First-principles data

Crystal  Symmetry  System  Method  Remark  Result
C1 Hf1 N3 Ti3  Pm-3m, no. 221  neutral vacant nitrogen site, relative to the pure elements, supercell of 32 atoms  r2SCAN  doubtful  ΔEf 3.32 eV
Y2SiS  I41/amd  -  HSE06  -  volume 23.1 Å³ per atom
Cd2HgSeTe2  P3m1  neutral Hg-on-Cd antisite (next to 3 Se and 1 Te), 36-atom cell, from the pure elements  LDA  doubtful: it includes the strain energy of another functional's geometry  ΔEf 0.52 eV
Al9 Ca2 La1  R-3m, no. 166  -  r²SCAN+SOC  -  average DOS within approximately ±0.4 eV of the Fermi level 0.414 states/eV per atom
(010)-oriented Bi2 Fe1 Hf1 O6 surface  P21/c, no. 14  d_slab = 9.0 Å  r²SCAN+rVV10  doubtful: it includes the strain energy of another functional's geometry  E_surf 1.01 J/m2
(100)-oriented Al4 As3 Ga1 P2 surface  I-4m2, no. 119  d_slab = 7.9 Å  HSE06  -  E_surf 0.84 J/m2
Se4 Zr3  P-1, no. 2  -  TM  -  average DOS within approximately ±0.4 eV of the Fermi level 0.583 states/eV per atom
(11-20)-oriented Bi2 O6 U1 surface  P-3m1, no. 164  d_slab = 3.9 Å  HISS  -  calculated smallest valence-to-conduction band gap at the same k-point 4.557 eV
(010)-oriented F5 In1 Ti1 surface  Imm2, no. 44  d_slab = 13.4 Å  r2SCAN  -  calculated band gap Eg 1.12 eV
Zr4C2SiSn  P-6m2  neutral Si-on-C antisite, 32-atom cell, from the pure elements  r²SCAN+rVV10  doubtful: it includes the strain energy of another functional's geometry  ΔEf 2.63 eV
Mg1 Ni2 O4  Cmcm, no. 63  cobalt-for-nickel substitution, 1 of 12 replaced  r2SCAN  -  average DOS within approximately ±0.4 eV of the Fermi level 0.193 states/eV per atom; DOS spin polarization near EF 86.12 %; net spin magnetic moment per cell 11 Bohr magnetons; largest local magnetic moment (spin contribution) 1.090 Bohr magnetons
(10-10)-oriented Br3 Cs1 In1 surface  R-3, no. 148  d_slab = 4.7 Å  HISS  -  electron affinity 3.03 eV
(100)-oriented Cu1 Ir8 surface  I4/mmm, no. 139  d_slab = 16.2 Å  BEEF-vdW  -  calculated band gap Eg 0.00 eV
(100)-oriented Cd1 Cs2 Ge1 Te4 surface  I-42m, no. 121  d_slab = 18.0 Å  HISS+SOC  doubtful: it includes the strain energy of another functional's geometry  E_surf 0.16 J/m2
MnPbTeO6  P312  -  mBEEF  not the ground state  largest local magnetic moment (spin contribution) 2.793 Bohr magnetons
Pt3 Sn1 Te8  P-3m1, no. 164  -  SG4  -  volume 25.1 Å³ per atom
MgSc2Hf  P4/mmm  (110) surface, 6.8 Å film  r2SCAN  -  E_surf 1.34 J/m2
Mg3Y3IrPt2  P31m  neutral Mg vacancy, 27-atom cell, from the pure elements  SevenNet-l3i5 (machine-learned potential)  -  ΔEf 1.33 eV
Sc4AgCu2Al  R-3m  neutral Al vacancy, 32-atom cell  r2SCAN  -  average DOS within approximately ±0.4 eV of the Fermi level 0.782 states/eV per atom
(10-10)-oriented Ca1 Hg1 Sn1 surface  P63mc, no. 186  d_slab = 16.6 Å  r2SCAN  -  average DOS within approximately ±0.2 eV of the Fermi level 0.311 states/eV per atom
CsRbH2Cl4  I422  (100) surface, 7.2 Å film  HSE06  -  calculated band gap Eg 6.46 eV
Ba1 Mg3  Fm-3m, no. 225  -  PBEsol  -  volume 29.2 Å³ per atom
(010)-oriented F4 K1 Mn1 surface  P21/c, no. 14  d_slab = 11.5 Å  r²SCAN+rVV10  -  largest local magnetic moment (spin contribution) 3.413 Bohr magnetons
Al4 Mo1  P1, no. 1  -  HSE06  -  average DOS within approximately ±0.4 eV of the Fermi level 0.254 states/eV per atom